DFT results

When gamma-NaAsSe$_{2}$ in Pc is calculated with r²SCAN+rVV10, the shear modulus is 10 GPa and the Young's modulus is 26 GPa.